Computed values

Compound, Space group, Case, Method, Remark, Result, experimental value
cubic AlFe2Ge, Fm-3m, "Sb incorporated on the Ge sublattice (Sb_Ge), 1 out of 8", r2SCAN+rVV10, doubtful, net spin moment of the cell 0.962 μB, -
YAlCO, R-3m, "As substituting for C, 1 in 8", DFT-HSE06, doubtful: it includes the strain energy of another functional's geometry, substitution energy -0.53 eV, -
tetragonal SeTa2, P4/nmm, -, DFT (LDA), -, density of states within about 0.4 eV of the Fermi level 0.588 states/eV per atom, -
tetragonal HfNi2Ru4Sc5, I4/mmm, -, MACE-MPA-0 (machine-learned potential), -, transverse speed of sound in a polycrystal 2.914 km/s; elastic Debye temperature 380.7 K, -
HfTaS2Se2, Cm, "Bi substituting for Se (next to 3 Ta), 1 in 12", rVV10, -, substitution energy 2.01 eV, -
MnPd2Sn, Fm-3m, "(110) surface, 4.5 Å film", PBEsol+DMFT, -, calculated band gap 0.00 eV, -
Mg2PtAl, P63/mmc, "(11-20) surface, 10.9 Å film", DFT-PBEsol, -, work function 4.27 eV, -
tetragonal IrPd3Sc4, P4/mmm, "neutral Sc vacancy (V_Sc) (next to 8 Pd and 6 Sc), periodic cell with 32 atoms", DFT-HSE06, -, density of states within about 0.4 eV of the Fermi level 0.438 states/eV per atom, -
galena (PbS), Fm-3m, -, DFT-r2SCAN, -, lattice constant a 5.975 Å, a = 5.929 Å (cubic)
Pd7CuAu, Cm, -, EAM (force field), -, transverse speed of sound in a polycrystal 1.907 km/s; elastic Debye temperature 261.9 K, -
orthorhombic C2WY, Pnma, "(110) surface, 7.2 Å thick", DFT (LDA), -, density of states within about 0.2 eV of the Fermi level 0.424 states/eV per atom, -
GdLa2O3, -, "film with its surfaces parallel to the (10-10) planes, slab thickness of about 9 Å, indexed in the ordered cell, La atoms nearest the surface replaced with Y", DFT-PBEsol, -, density of states within about 0.2 eV of the Fermi level 0.432 states/eV per atom; spin polarisation near the Fermi level -25.71 %; largest spin moment on one atom 6.739 μB, -
tetragonal Ge4HfNi2Ti, P4mm, "vanadium incorporated on the Hf sublattice, 1 out of 4", r2SCAN+SOC, -, density of states within about 0.4 eV of the Fermi level 0.659 states/eV per atom, -
trigonal F6InMnV, P312, "(11-20) surface, 8.2 Å thick", PBEsol+U, -, magnetic moment 0.78 μB per atom, -
triclinic AgO4S, P-1, "neutral O vacancy (V_O) (site 4 of 4), periodic cell with 36 atoms", DFT-PBEsol, -, density of states within about 0.4 eV of the Fermi level 0.291 states/eV per atom, -
orthorhombic InMg5, Amm2, -, r2SCAN+SOC, -, density of states within about 0.2 eV of the Fermi level 0.369 states/eV per atom, -